Computed values

r2SCAN on HSE06 geometries run on 4H-SiC, substitutional rhodium on the silicon site (Rh(Si)), 4H polytype, charge -2, spin 3/2, on the hexagonal site of Si, about C3v symmetry, nucleus: Si with 4 C at 1.83 to 1.90 Å, 3.08 Å from the atom with the most spin, mean of 3 alike finished: ∫(ρ↑ − ρ↓) dV over the atom's Voronoi cell = 0.035 electrons
PBEsol on HSE06 geometries run on Si-I, lithium-gold pair (Liᵢ–Au(Si)), charge -1, spin 1/2, about C1 symmetry, nucleus: Au with 4 Si at 2.35 to 2.44 Å and 1 Li at 2.44 Å, part of the defect, 2.44 Å from the atom with the most spin finished: ∫(ρ↑ − ρ↓) dV over the atom's Voronoi cell = 0.153 electrons
r2SCAN on HSE06 geometries run on 3C-GaP, vacancy-silicon pair (v(Ga)–Si(Ga)), charge +1, spin 3/2, about Cs symmetry, nucleus: P with 3 Ga at 2.34 to 2.37 Å, 3.92 Å from the atom with the most spin, mean of 2 alike (remark: the ground state is unsure) finished: ∫(ρ↑ − ρ↓) dV over the atom's Voronoi cell = 0.578 electrons
DD-PBE0 on HSE06 geometries run on zircon-type HfSiO₄, substitutional manganese on the hafnium site (Mn(Hf)), charge -2, spin 5/2, about D2d symmetry, nucleus: Si with 4 O at 1.60 to 1.64 Å, 3.0 Å from the atom with the most spin, mean of 2 alike finished: ∫(ρ↑ − ρ↓) dV over the atom's Voronoi cell = 0.000 electrons
DD-PBE0 on HSE06 geometries run on HfO₂ [Pca2₁], hydrogen-magnesium pair (Hᵢ–Mg(Hf)), charge 0, spin 1/2, about C1 symmetry, nucleus: Hf with 7 O at 2.02 to 2.24 Å, 2.24 Å from the atom with the most spin (remark: this charge is never the stable one; the electron may be partly the host's own) finished: ∫(ρ↑ − ρ↓) dV over the atom's Voronoi cell = -0.010 electrons
PBEsol on HSE06 geometries run on rutile SnO₂ [P4₂/mnm], zinc-fluorine pair (Zn(Sn)–F(O)), charge 0, spin 1/2, about Cs symmetry, nucleus: F with 2 Sn at 2.11 to 2.12 Å, part of the defect, 3.33 Å from the atom with the most spin finished: ∫(ρ↑ − ρ↓) dV over the atom's Voronoi cell = 0.000 electrons
HSE06 run on ZB InP, hydrogen-silicon pair (Hᵢ–Si(In)), charge +1, spin 1/2, about C3v symmetry, nucleus: In with 4 P at 2.55 to 2.56 Å, 6.23 Å from the atom with the most spin, mean of 3 alike (remark: this charge is never the stable one) finished: ∫(ρ↑ − ρ↓) dV over the atom's Voronoi cell = 0.004 electrons, atomic s spin population ρs (PAW sphere) = 0.001 electrons, Np↑ − Np↓ in the atom's PAW sphere = 0.003 electrons
r2SCAN on HSE06 geometries run on wurtzite GaN, lithium-manganese pair (Liᵢ–Mn(Ga)), charge 0, spin 5/2, about Cs symmetry, nucleus: Ga with 4 N at 1.91 to 1.97 Å, 3.04 Å from the atom with the most spin finished: ∫(ρ↑ − ρ↓) dV over the atom's Voronoi cell = 0.009 electrons
r2SCAN on HSE06 geometries run on monoclinic ZrO₂ [P2₁/c], tantalum-magnesium pair (Ta(Zr)–Mg(Zr)), charge 0, spin 1/2, about C1 symmetry, nucleus: Ta with 7 O at 1.87 to 2.29 Å, part of the defect, 4.26 Å from the atom with the most spin (remark: this charge is never the stable one) finished: ∫(ρ↑ − ρ↓) dV over the atom's Voronoi cell = 0.000 electrons
HSE06 run on zinc-blende SiGe [F-43m], Ni on Si's site, an ordered alloy, charge -2, spin 1, about C3v symmetry, nucleus: Ge with 1 Ni at 2.33 Å and 3 Si at 2.39 to 2.41 Å, 2.33 Å from the atom with the most spin, mean of 3 alike finished: ∫(ρ↑ − ρ↓) dV over the atom's Voronoi cell = 0.080 electrons, atomic s spin population ρs (PAW sphere) = 0.017 electrons, Np↑ − Np↓ in the atom's PAW sphere = 0.022 electrons, d contribution to the site's PAW-sphere spin magnetisation = 0.001 electrons
PBEsol on HSE06 geometries run on ordered Hf₀.₅Zr₀.₅O₂ [Pc], tungsten-aluminum pair (W(Hf)–Al(Zr)), polar orthorhombic phase, Hf and Zr in alternate (001) planes, charge -1, spin 1, about C1 symmetry, nucleus: W with 7 O at 2.02 to 2.27 Å, part of the defect and with the most spin finished: ∫(ρ↑ − ρ↓) dV over the atom's Voronoi cell = 1.385 electrons
HSE06 run on zincblende GaAs [F4̄3m], iron interstitial (Feᵢ), charge +2, spin 2, about C3v symmetry, nucleus: Ga with 4 As at 2.43 to 2.52 Å and 1 Fe at 3.00 Å, 3.0 Å from the atom with the most spin, mean of 3 alike finished: ∫(ρ↑ − ρ↓) dV over the atom's Voronoi cell = -0.003 electrons, atomic s spin population ρs (PAW sphere) = 0.001 electrons, Np↑ − Np↓ in the atom's PAW sphere = -0.008 electrons, d contribution to the site's PAW-sphere spin magnetisation = 0.004 electrons
HSE06 run on wurtzite AlN [P63mc], Si on Al's site next to Zr on Al's site, charge 0, spin 1, about C1 symmetry, nucleus: Zr with 5 N at 2.12 to 2.67 Å, part of the defect and with the most spin finished: ∫(ρ↑ − ρ↓) dV over the atom's Voronoi cell = 1.064 electrons, atomic s spin population ρs (PAW sphere) = 0.065 electrons, Np↑ − Np↓ in the atom's PAW sphere = -0.004 electrons, d contribution to the site's PAW-sphere spin magnetisation = 0.707 electrons, f-projected spin magnetization within the atom's PAW sphere = 0.001 electrons
HSE06 run on A-type La₂O₃, vacancy-hafnium pair (v(La)–Hf(La)), charge -1, spin 1/2, about C1 symmetry, nucleus: Hf with 6 O at 2.07 to 2.15 Å, part of the defect, 3.37 Å from the atom with the most spin (remark: this charge is never the stable one; not fully relaxed) finished: ∫(ρ↑ − ρ↓) dV over the atom's Voronoi cell = -0.007 electrons, d contribution to the site's PAW-sphere spin magnetisation = -0.006 electrons
PBEsol on HSE06 geometries run on bixbyite In₂O₃ [Ia3̄], substitutional iridium on the indium site (Ir(In)), charge +3, spin 3/2, on the In site with 6 O at a mean 2.18 Å, about S6 symmetry, nucleus: Ir with 6 O at 1.93 Å, part of the defect and with the most spin finished: ∫(ρ↑ − ρ↓) dV over the atom's Voronoi cell = 1.351 electrons
PBEsol on HSE06 geometries run on quartz (SiO₂) [P3₂21], oxygen-hafnium pair (Oᵢ–Hf(Si)), charge +2, spin 1, about C1 symmetry, nucleus: Si with 4 O at 1.56 to 1.90 Å, 2.73 Å from the atom with the most spin finished: ∫(ρ↑ − ρ↓) dV over the atom's Voronoi cell = 0.027 electrons
PBEsol on HSE06 geometries run on β-Si₃N₄ [P6₃/m], silicon-carbon pair (Si(N)–C(N)), charge +1, spin 1/2, on the N site with 3 Si at a mean 1.73 Å and the N site with 3 Si at a mean 1.73 Å, about C1 symmetry, nucleus: Si with 3 N at 1.71 to 1.72 Å and 1 Si at 2.21 Å, 2.21 Å from the atom with the most spin (remark: this charge is never the stable one) finished: ∫(ρ↑ − ρ↓) dV over the atom's Voronoi cell = 0.030 electrons
PBEsol on HSE06 geometries run on alpha-Ge, nitrogen-aluminum pair (N(Ge)–Al(Ge)), at the measured lattice, charge -1, spin 1/2, about Cs symmetry, nucleus: Ge with 4 Ge at 2.44 to 2.45 Å, 2.45 Å from the atom with the most spin, mean of 2 alike (remark: this charge is never the stable one) finished: ∫(ρ↑ − ρ↓) dV over the atom's Voronoi cell = 0.039 electrons